{"formula": "low-density non-crystalline InGaZnO4 (mass density 5.53 g/cm³)", "case": "In atom (neighbours O at 2.09, 2.10, 2.13, 2.19 and 2.21 Å; H at 2.23 Å; nearest metal Ga at 2.95 Å; 2.23 Å from the defect) at an O vacancy holding two H (charge +1; as two H on metals; the missing O was bonded to 2 In, 1 Ga and 1 Zn; nearest metals Ga at 1.7 Å, Zn at 2.0 Å, In at 2.6 Å, In at 2.9 Å and Ga at 3.1 Å)", "xc": "r2SCAN", "remark": "a learned potential made the glass; the structure isn't a minimum in HSE06; this form is never the stable one in HSE06", "net s spin on the atom (in its PAW sphere) [electrons]": -0.002, "net p spin on the atom (in its PAW sphere) [electrons]": -0.002, "net d spin on the atom (in its PAW sphere) [electrons]": 0.004}
{"formula": "amorphous 1:1:2 indium-gallium-zinc oxide", "case": "In atom (neighbours O at 2.03, 2.14, 2.18, 2.23, 2.26 and 2.55 Å; nearest metal Ga at 2.86 Å; 4.3 Å from the defect) at an O vacancy (charge +1; the missing O was bonded to 2 Ga and 1 Zn; nearest metals Ga at 1.5 Å, Ga at 1.8 Å, Zn at 2.0 Å, In at 3.2 Å and Zn at 3.2 Å)", "xc": "r2SCAN", "remark": "a learned potential made the glass; the structure isn't a minimum in HSE06; this form is never the stable one in HSE06", "net s spin on the atom (in its PAW sphere) [electrons]": 0.002, "net p spin on the atom (in its PAW sphere) [electrons]": 0.000, "net d spin on the atom (in its PAW sphere) [electrons]": 0.001}
{"formula": "amorphous 3:2:1 indium-gallium-zinc oxide", "case": "O atom (neighbours Ga at 1.85 Å (which has 3 O), In at 2.10 Å (5 O), In at 2.14 Å (5 O); 2.1 Å from the defect) at an O vacancy (charge +1; the missing O was bonded to 3 In and 1 Ga; nearest metals Ga at 1.5 Å, In at 1.9 Å, In at 2.3 Å, In at 2.9 Å and Ga at 3.7 Å)", "xc": "r2SCAN", "remark": "a learned potential made the glass; this form is never the stable one in HSE06", "net s spin on the atom (in its PAW sphere) [electrons]": 0.006, "net p spin on the atom (in its PAW sphere) [electrons]": 0.052}
{"formula": "amorphous 1:2:1 indium-gallium-zinc oxide", "case": "Ga atom (neighbours O at 1.87, 1.88, 1.90 and 2.02 Å; nearest metal Zn at 2.83 Å; 1.85 Å from the defect) at an O vacancy holding one H (charge 0; as H on metal; the missing O was bonded to 1 In and 2 Ga; nearest metals In at 1.7 Å, Ga at 1.8 Å, In at 2.7 Å, Ga at 2.8 Å and Ga at 3.3 Å)", "xc": "LAK on r²SCAN geometries", "remark": "a learned potential made the glass; it may ionize in a larger cell; this form is never the stable one in HSE06", "net s spin on the atom (in its PAW sphere) [electrons]": 0.045, "net p spin on the atom (in its PAW sphere) [electrons]": 0.041, "net d spin on the atom (in its PAW sphere) [electrons]": 0.011}